ordered W0.5Mo0.5S2, 2D sheet
functional: r²SCAN
CBM depth below vacuum: 5.84 eV

WSeTe, 2D sheet, +1% biaxial strain in its plane
functional: r2SCAN+rVV10
remark: doubtful
CBM depth below vacuum: 4.03 eV

HfSe2 (hafnium diselenide), 2D sheet, +0.5% biaxial strain in its plane
functional: BLYP
CBM depth below vacuum: 5.15 eV

PbSe (lead selenide), 2D sheet
functional: GGA-PBE
CBM depth below vacuum: 3.21 eV

ZrHfSiGeTe8, 2D sheet, +1% uniaxial strain along a shortest lattice vector
functional: HSE06@PBE
CBM depth below vacuum: 3.70 eV

MnCu2Br6, 2D sheet, +3% biaxial strain in its plane
functional: DFT-LDA
CBM depth below vacuum: 5.92 eV

ordered PbS0.5Se0.5, 2D sheet, on the lattice of Sn2SSe
functional: rev-vdW-DF2
remark: doubtful: the k-points may have missed a band edge, or a crossing of bands
CBM depth below vacuum: 3.83 eV

CoCl2 (cobalt(II) chloride), 2D sheet, +2% uniaxial strain in its plane, at right angles to a shortest lattice vector
functional: GGA-PBE
CBM depth below vacuum: 5.90 eV

VReSe2S2, sheet, +1% uniaxial strain in its plane, at right angles to a shortest lattice vector
functional: GGA-PBE
remark: doubtful
CBM depth below vacuum: 4.33 eV

GeSb2Se2Te2, 2D sheet, +1.5% biaxial strain in its plane
functional: TPSS
remark: doubtful
CBM depth below vacuum: 5.45 eV

ZrPI, 2D sheet, +3% biaxial strain in its plane
functional: r²SCAN
remark: doubtful
CBM depth below vacuum: 4.76 eV

MoTe2, sheet
functional: GGA-PBE
CBM depth below vacuum: 3.81 eV

GeSb2S4, 2D sheet
functional: PW91
remark: doubtful
CBM depth below vacuum: 5.01 eV

WSe2, sheet, on the lattice of WS2
functional: HSE06@PBE
CBM depth below vacuum: 3.22 eV

SnGeSc4Se4Te4, sheet
functional: GGA-PBE
remark: doubtful
CBM depth below vacuum: 4.75 eV

ordered Cd0.5Zn0.5F2, 2D sheet
functional: LAK
CBM depth below vacuum: 4.51 eV

CaSnO2, sheet
functional: GGA-PBE
CBM depth below vacuum: 1.97 eV

GeSSe, sheet, -1.5% biaxial strain in its plane
functional: HSE
remark: doubtful
CBM depth below vacuum: 5.61 eV

ordered Cd0.5Hg0.5Br2, 2D sheet, +1.6% uniaxial strain in its plane, at right angles to a shortest lattice vector
functional: r²SCAN
CBM depth below vacuum: 4.81 eV

MoS2 (molybdenum disulphide), 2D sheet, +1% uniaxial strain along a shortest lattice vector, other dimensions held
functional: GGA-PBE
CBM depth below vacuum: 4.33 eV

BSb (boron antimonide), 2D sheet
functional: GGA-PBEsol
CBM depth below vacuum: 4.25 eV

BiSb3S6, sheet
functional: GGA-PBEsol
remark: doubtful: the cells may differ in a second way, such as a distortion that only some of them made, so their differences needn't come from the stated change
CBM depth below vacuum: 3.94 eV

BaSn3O4, sheet
functional: GGA-PBE
remark: doubtful
CBM depth below vacuum: 3.36 eV

GeS (germanium monosulfide), 2D sheet, +1.2% uniaxial strain in its plane, at right angles to a shortest lattice vector
functional: DFT-LDA
CBM depth below vacuum: 3.58 eV

CdGeI6, 2D sheet, +0.8% biaxial strain in its plane
functional: GGA-PBE
CBM depth below vacuum: 5.66 eV

InS (indium monosulfide), 2D sheet
functional: HSE06@PBE
CBM depth below vacuum: 4.44 eV

ordered Sn0.5Ge0.5S2, 2D sheet, -2% uniaxial strain in its plane, at right angles to a shortest lattice vector
functional: GGA-PBE
CBM depth below vacuum: 5.62 eV

BaBrI, sheet
functional: r²SCAN
remark: doubtful
CBM depth below vacuum: 2.51 eV

CdCaCl4, 2D sheet
functional: vdW-DF
CBM depth below vacuum: 4.06 eV

GaTlSeTe, 2D sheet
functional: HSE06@PBE
remark: doubtful
CBM depth below vacuum: 3.58 eV

In2Bi2As3Br3, 2D sheet
functional: vdW-DF-cx
remark: doubtful
CBM depth below vacuum: 5.17 eV

SnO (tin monoxide), 2D sheet
functional: GGA-PBEsol
CBM depth below vacuum: 2.53 eV